Compound  Space group  Theory  ΔHf [eV/atom]
PdIn4Sb  C2/m  GGA-PBEsol  -0.06
rhombohedral Lu2Y2GaN5  R-3m  r2SCAN+D3(BJ)  -1.66